DFT results

- t-ZrO2(001) with a tetragonal BaTiO3(100) overlayer: r²SCAN+rVV10 with HSE06 band edges VBO (film − the substrate) 1.04 eV, CBO (film − the substrate) -1.36 eV